When orthorhombic Ta₃Ni₄Si₄ in Immm, No. 71 is calculated with r²SCAN, the single-crystal elastic constant C44 is 94.2 GPa, the single-crystal elastic constant C55 is 105 GPa and the single-crystal elastic constant C66 is 150 GPa.
When CuP2 in P21/c is calculated with r²SCAN, the single-crystal elastic constant C44 is 76.5 GPa, the single-crystal elastic constant C55 is 81.4 GPa, the single-crystal elastic constant C66 is 58.3 GPa, the single-crystal elastic constant C15 is 8.2 GPa, the single-crystal elastic constant C25 is -10.8 GPa and the single-crystal elastic constant C35 is -15.7 GPa.